Calculated properties

Formula; System; Theory; Remark; Initial-state O 1s core-level binding energy shift relative to the O average in the defect-free film [eV]; Initial-state ΔBE(O 1s) vs. the same atom without the defect [eV]
amorphous InGaZnO4; "O atom (bonded to 2 In and 2 Ga; 3.71 Å from the defect) at an O vacancy holding two H (charge +2; as one H on metal and a hydroxyl; the missing O was bonded to 3 In and 1 Zn; nearest metals In at 1.8 Å, Zn at 2.0 Å, In at 2.4 Å, In at 2.6 Å and Ga at 3.5 Å)"; DFT-r2SCAN; "not checked against measurements; a learned potential made the glass; includes a lasting rearrangement of the glass; without the cell's charged background, about 0.2 eV higher per unit of positive charge; with the core hole its sign may differ"; 0.66; 0.05